gas-phase reaction [Ge(NEt2)2]2 → 2 Ge(NEt2)2 by PBE0-D3(BJ) (remark: not checked against measurements) → dissociation enthalpy at 298 K 68.4 kJ/mol, ΔrS(298 K, 1 bar) 231 J/(mol K)
gas-phase reaction [CaMe2]2 → 2 CaMe2 by CCSD(T)//PBE0-D3(BJ) (remark: not checked against measurements) → dissociation enthalpy at 298 K 224.9 kJ/mol
the gas-phase reaction Ti2Cl8 → 2 TiCl4 by r2SCAN-D4//PBE0-D3(BJ) (remark: not checked against measurements) → enthalpy of dissociation at 298 K 8.4 kJ/mol
gas-phase reaction [Ga(OEt)3]2 → 2 Ga(OEt)3 by r2SCAN-D4//PBE0-D3(BJ) (remark: not checked against measurements) → dissociation enthalpy at 298 K 207.3 kJ/mol
gas-phase reaction [In(NMe2)3]2 → 2 In(NMe2)3 by r2SCAN-D4//PBE0-D3(BJ) (remark: not checked against measurements) → dissociation enthalpy at 298 K 194.3 kJ/mol
gas-phase reaction [ZnBr2]2 → 2 ZnBr2 by ωB97M-V//PBE0-D3(BJ) (remark: not checked against measurements) → dissociation enthalpy at 298 K 81.2 kJ/mol, ΔG<sub>rxn</sub> at 298 K and 1 bar 41 kJ/mol, ΔG<sub>rxn</sub> at 500 K and 1 bar 11 kJ/mol, ΔG<sub>rxn</sub> at 700 K and 1 bar -18 kJ/mol
the gas-phase reaction [AlEtCl2]2 → 2 AlEtCl2 by ωB97M-V//PBE0-D3(BJ) → dissociation enthalpy at 298 K 133.4 kJ/mol, ΔG<sub>rxn</sub> at 298 K and 1 bar 73 kJ/mol, ΔG<sub>rxn</sub> at 500 K and 1 bar 31 kJ/mol, ΔG<sub>rxn</sub> at 700 K and 1 bar -11 kJ/mol
gas-phase reaction Al2(CH3CH(CH2)CH3)6 → 2 Al(CH3CH(CH2)CH3)3 by ωB97M-V//PBE0-D3(BJ) (remark: not checked against measurements) → enthalpy of dissociation at 298 K 77.3 kJ/mol
gas-phase reaction [GeI2]2 → 2 GeI2 by r2SCAN-D4//PBE0-D3(BJ) (remark: not checked against measurements) → dissociation enthalpy at 298 K 88.2 kJ/mol
gas-phase reaction Sc2Cp4Cl2 → 2 ScCp2Cl by r2SCAN+rVV10//PBE0-D3(BJ) (remark: not checked against measurements) → enthalpy of dissociation at 298 K 158.9 kJ/mol
gas-phase reaction [Ti(NCO)4]2 → 2 Ti(NCO)4 by PBE0-D3(BJ) (remark: not checked against measurements) → dissociation enthalpy at 298 K 45.8 kJ/mol, ΔrS(298 K, 1 bar) 178 J/(mol K)
gas-phase reaction [BCl2I]2 → 2 BCl2I by ωB97M-V//PBE0-D3(BJ) (remark: not checked against measurements; the dimer is a loose pair) → dissociation enthalpy at 298 K 12.3 kJ/mol, ΔG<sub>rxn</sub> at 298 K and 1 bar -33 kJ/mol, ΔG<sub>rxn</sub> at 500 K and 1 bar -70 kJ/mol, ΔG<sub>rxn</sub> at 700 K and 1 bar -107 kJ/mol
gas-phase reaction [Ga(CF3)3]2 → 2 Ga(CF3)3 by PBE0-D3(BJ) (remark: the dimer is a loose pair) → dissociation enthalpy at 298 K 67.3 kJ/mol, ΔrS(298 K, 1 bar) 201 J/(mol K)
gas-phase reaction [BFCl2]2 → 2 BFCl2 by ωB97M-V//PBE0-D3(BJ) (remark: not checked against measurements; the dimer is a loose pair) → dissociation enthalpy at 298 K 7.3 kJ/mol, ΔG<sub>rxn</sub> at 298 K and 1 bar -34 kJ/mol, ΔG<sub>rxn</sub> at 500 K and 1 bar -67 kJ/mol, ΔG<sub>rxn</sub> at 700 K and 1 bar -100 kJ/mol
gas-phase reaction [Cd(OMe)2]2 → 2 Cd(OMe)2 by ωB97M(2)//PBE0-D3(BJ) (remark: not checked against measurements) → dissociation enthalpy at 298 K 154.2 kJ/mol
gas-phase reaction [Ca(NH2)2]2 → 2 Ca(NH2)2 by r2SCAN-D4//PBE0-D3(BJ) (remark: not checked against measurements) → dissociation enthalpy at 298 K 292.6 kJ/mol
gas-phase reaction [BH2Me]2 → 2 BH2Me by ωB97M-V//PBE0-D3(BJ) (remark: not checked against measurements) → dissociation enthalpy at 298 K 130.9 kJ/mol, ΔG<sub>rxn</sub> at 298 K and 1 bar 76 kJ/mol, ΔG<sub>rxn</sub> at 500 K and 1 bar 38 kJ/mol, ΔG<sub>rxn</sub> at 700 K and 1 bar 0.0 kJ/mol
the gas-phase reaction Cu3Cl3 → 3 CuCl by PBE0-D3(BJ) (remark: not checked against measurements) → enthalpy of dissociation at 298 K 536.5 kJ/mol, entropy change of the reaction at 298 K and 1 bar 306 J/(mol K)
gas-phase reaction [GaMe2(NEt2)]2 → 2 GaMe2(NEt2) by ωB97M-V//PBE0-D3(BJ) (remark: not checked against measurements) → dissociation enthalpy at 298 K 192.4 kJ/mol, ΔG<sub>rxn</sub> at 298 K and 1 bar 117 kJ/mol, ΔG<sub>rxn</sub> at 500 K and 1 bar 72 kJ/mol, ΔG<sub>rxn</sub> at 700 K and 1 bar 31 kJ/mol
gas-phase reaction [B(CF3)3]2 → 2 B(CF3)3 by ωB97M-V//PBE0-D3(BJ) (remark: not checked against measurements; a species has a lower, rearranged form; the dimer is a loose pair) → dissociation enthalpy at 298 K 28.6 kJ/mol, ΔG<sub>rxn</sub> at 298 K and 1 bar -23 kJ/mol, ΔG<sub>rxn</sub> at 500 K and 1 bar -61 kJ/mol, ΔG<sub>rxn</sub> at 700 K and 1 bar -99 kJ/mol
the gas-phase reaction [LaH3]2 → 2 LaH3 by CCSD(T)//PBE0-D3(BJ) (remark: not checked against measurements) → dissociation enthalpy at 298 K 298.5 kJ/mol
gas-phase reaction Al3H3(CH3)6 → 3 AlH(CH3)2 by PBE0-D3(BJ) (remark: not checked against measurements) → enthalpy of dissociation at 298 K 257.4 kJ/mol, entropy change of the reaction at 298 K and 1 bar 361 J/(mol K)
gas-phase reaction [BaF2]2 → 2 BaF2 by PBE0-D3(BJ) (remark: not checked against measurements) → dissociation enthalpy at 298 K 216.6 kJ/mol, ΔrS(298 K, 1 bar) 171 J/(mol K)
gas-phase reaction [ScH3]2 → 2 ScH3 by ωB97M-V//PBE0-D3(BJ) (remark: not checked against measurements; unsure, as CCSD(T) disagrees) → dissociation enthalpy at 298 K 236.7 kJ/mol, ΔG<sub>rxn</sub> at 298 K and 1 bar 182 kJ/mol, ΔG<sub>rxn</sub> at 500 K and 1 bar 145 kJ/mol, ΔG<sub>rxn</sub> at 700 K and 1 bar 108 kJ/mol